Simulation summary

Crystal & Symmetry & Functional & Result \\
\hline
lanthanum cobalt silicide (LaCo$_{2}$Si$_{4}$) & Pnma, orthorhombic & r2SCAN & per-atom electron population of the occupied Si(3p) states 2.7; Si 3p-band center vs. E$_{F}$ (occupied states) -4.63 eV \\
LaAu$_{2}$InGa intermetallic & P4/nmm, tetragonal & r2SCAN & density ρ 10.5 g/cm³ \\